Calculations on Hf5 Se1 Sn3 in P63/mcm, #193 with r²SCAN yield a ρ × λ (worst axis) of 45.4 ×10⁻¹⁶ Ω m².
Calculations on CdGeTeO6 in P-31c with r²SCAN yield an electron effective mass mn* (density of states) of 0.29 mₑ, an effective density of states in the conduction band at 300 K of 4e+18 cm^-3, an energy difference between the first and second conduction bands of 1.51 eV, an effective hole mass of 4.5 mₑ, a hole density-of-states effective mass of 19 mₑ and a NV (300 K) of 2e+21 cm^-3.
Calculations on Cs3TeF in Pm-3m with r2SCAN+rVV10 yield a ⟨V_Bader⟩(Cs) of 37.5 Å^3, a ⟨V_Bader⟩(Te) of 64.5 Å^3 and a ⟨V_Bader⟩(F) of 15.6 Å^3.
Calculations on Ag1 Se5 Y6 in C2/m, #12 with r²SCAN yield a formation energy per atom of -1.74 eV/atom.
With r2SCAN shifted to the HSE06 gap + spin-orbit coupling, we obtain for Bi1 S6 Sc3 in P21/m, #11 a long-wavelength limit of the optical refractive index n∞ of 3.00, a clamped-ion dielectric permittivity ε(∞) of 9.02, a refractive index n (λ = 589 nm) of 3.47, a zero-frequency electronic birefringence Δn(0) of 0.075, a 589 nm birefringence of 0.149 and a photon energy at which the direct absorption coefficient reaches 1 μm⁻¹ of 2.25 eV.
Calculations on C2H6N8O3 in P-1, #2 with r2SCAN+rVV10 shifted to the HSE06 gap yield a photon energy at which the direct absorption coefficient reaches 1 μm⁻¹ of 3.02 eV, a calculated onset–gap separation (E_onset − E_gap) of 0.07 eV, a photon energy at which the direct absorption coefficient reaches 10 μm⁻¹ of 3.33 eV, a direct absorption coefficient at 589 nm of 0.00 per μm and an ideal PCE at 0.5 μm absorber thickness (direct transitions only) of 4.2 %.
Calculations on Na5CuF8 in Cmmm with HSE yield a calculated electronic band gap of 3.97 eV.
With r2SCAN+rVV10, we obtain for Bi2 Cs2 Rb1 Sc1 in Ibam, #72 a ⟨V_Bader⟩(Cs) of 46.2 Å^3, a ⟨V_Bader⟩(Rb) of 30.8 Å^3, a ⟨V_Bader⟩(Sc) of 15.2 Å^3 and a ⟨V_Bader⟩(Bi) of 66.5 Å^3.
Calculations on Ag2 Ga1 S4 Sr1 in I-42m, #121 with r²SCAN yield a lightness in the CIE L*a*b* color space of 49, an a* value of -2, a CIE b* of -2 and a chroma in the CIE L*a*b* colour space of 3.
Calculations on Ca1 O5 Ti2 in C2, #5 with r²SCAN yield an energy offset between the first and second valence bands of 0.48 eV.
Calculations on ZrMoO4 in I41/amd with r2SCAN+U shifted to the HSE06 gap yield a photon energy at which the direct absorption coefficient reaches 1 μm⁻¹ of 3.56 eV, a calculated onset–gap separation (E_onset − E_gap) of 0.54 eV, a photon energy at which the direct absorption coefficient reaches 10 μm⁻¹ of 4.39 eV, a direct absorption coefficient at 589 nm of 0.00 per μm and an ideal PCE at 0.5 μm absorber thickness (direct transitions only) of 0.8 %.
With r²SCAN, we obtain for C2 Hf3 in Fddd, #70 a dNN(Hf–C) of 2.24 Å.
Calculations on Cl4 Cr1 In1 in C2/c, #15 with r2SCAN+U+rVV10 yield an electron mass in a direction 7° away from the perpendicular to the b–c plane of 1.9 mₑ, an effective mass of electrons along the crystallographic b axis of 2.0 mₑ and an electron mass 7° off the c-axis of 4.4 mₑ.
With r²SCAN, we obtain for Ga2 Ni1 Tb1 in Cmcm, #63 a Re(ε) at 633 nm of -6.3 and an ε2 at 633 nm of 21.
Calculations on Ca1 Ga2 Ir3 in P6/mmm, #191 with r²SCAN yield an ε″ (interband, 3 eV) of 7.3 and an ε″ (interband, 5 eV) of 4.8.
With r2SCAN+rVV10, we obtain for C10H14O3S2 in P21, #4 a m* of holes at 2° from the a-axis of 1.6 mₑ, a hole mass along the b-axis of 6.8 mₑ and an effective mass of holes at 2° to the ab-plane normal of 26 mₑ.
Calculations on B2 C2 Sc1 in Pbam, #55 with r²SCAN yield a wavelength of the dip in R(λ) of 510 nm and a reflectivity at the dip wavelength of 23 %.
Calculations on Ag3Sn3Se8 in R-3m with r2SCAN+rVV10 yield a ⟨V_Bader⟩(Ag) of 21.7 Å^3, a ⟨V_Bader⟩(Sn) of 17.4 Å^3 and a ⟨V_Bader⟩(Se) of 29.7 Å^3.
With r2SCAN+U shifted to the HSE06 gap, we obtain for Co2 Cr1 O24 P6 V3 in P1, #1 a long-wavelength limit of the optical refractive index n∞ of 1.98, a clamped-ion dielectric permittivity ε(∞) of 3.90, a refractive index n (λ = 589 nm) of 1.68, a zero-frequency electronic birefringence Δn(0) of 0.175, a 589 nm birefringence of 0.258 and a photon energy at which the direct absorption coefficient reaches 1 μm⁻¹ of 1.51 eV.
Calculations on L10 martensite Ni2FeGa with r²SCAN yield a Re(ε) at 633 nm of 4.2 and an ε2 at 633 nm of 22.
Calculations on Al1 Hf1 Sc1 Zr1 in Pmmm, #47 with r²SCAN yield a stiffness coefficient c11 of 140 GPa, a stiffness coefficient c12 of 61.5 GPa, a stiffness coefficient c13 of 64.3 GPa, a stiffness coefficient c22 of 150 GPa, a stiffness coefficient c23 of 71.9 GPa and a stiffness coefficient c33 of 148 GPa.
With r2SCAN+rVV10, we obtain for As1 Cu1 Fr2 S4 in P-1, #2 a ⟨V_Bader⟩(Fr) of 40.1 Å^3, a ⟨V_Bader⟩(Cu) of 14.5 Å^3, a ⟨V_Bader⟩(As) of 14.6 Å^3 and a ⟨V_Bader⟩(S) of 30.3 Å^3.
With r2SCAN+rVV10, we obtain for C10H8CdCl2I2N2 in P21/c a formation energy per atom of -0.12 eV/atom.
With r²SCAN, we obtain for Fe1 Si2 Zr2 in Immm, #71 an electric field gradient Vzz at Si of 3.51 ×10²¹ V/m² and a Si quadrupolar asymmetry parameter ηQ of 0.26.
With r2SCAN+U, we obtain for Co1 Fe3 Mn2 O24 P6 in P1, #1 a dNN(P–O) of 1.51 Å, a dNN(Co–O) of 1.85 Å, a dNN(Fe–O) of 1.89 Å and a dNN(Mn–O) of 1.96 Å.
With r²SCAN, we obtain for CeCuSn in P63mc a ρ × λ (worst axis) of 686 ×10⁻¹⁶ Ω m².
With r²SCAN, we obtain for B1 Be2 F2 K1 O3 in R32, #155 an electric field gradient Vzz at O of 5.94 ×10²¹ V/m², an O quadrupolar asymmetry parameter ηQ of 0.62, an O quadrupolar coupling constant CQ (absolute value) of 3.68 MHz, a max. NQR freq. (O) of 1.03 MHz, an electric field gradient Vzz at F of 5.17 ×10²¹ V/m² and a F quadrupolar asymmetry parameter ηQ of 0.00.
Calculations on Ir9 La1 Sr2 in R-3m, #166 with r²SCAN yield a volume-specific absorption cross-section σ_abs/V of a small sphere in H₂O (400–700 nm) of 12 μm²/μm³ and a volume-specific absorption cross-section σ_abs/V of a small sphere in H₂O (700–1350 nm) of 3.3 μm²/μm³.
With r2SCAN+rVV10, we obtain for Hf1 Sb5 Sc4 in Immm, #71 a mean ε2 over 800–2500 nm (interband only, no Drude term) of 12.
Calculations on Pt6 Rh1 Ru2 in C2/m, #12 with r²SCAN yield a lightness in the CIE L*a*b* color space of 91, an a* value of 0.00, a CIE b* of 3 and a chroma in the CIE L*a*b* colour space of 3.
Calculations on YNiAl in P-62m with r²SCAN yield a DOS at the Fermi level of 0.78 per eV per atom.
Calculations on the 99Ru Mössbauer spectrum of Sr10MgRu4O20 in I4/m with r²SCAN yield a Ru Mössbauer isomer shift with respect to ruthenium metal of -0.09 mm/s, an electric quadrupole interaction parameter eQV_zz for ruthenium of 0.38 mm/s, an electric field gradient Vzz at Ru of 4.93 ×10²¹ V/m² and a Ru quadrupolar asymmetry parameter ηQ of 0.66.